GaAl₄N₅ (space group I4̄, #82) by PBEsol -> zero-frequency electronic refractive index (directional average) 2.200, birefringence Δn (ne − no) -0.001
Ca₂AuO₂Cl (space group R3̄m, #166) by PBEsol -> zero-frequency electronic refractive index (directional average) 2.057, birefringence Δn (ne − no) -0.096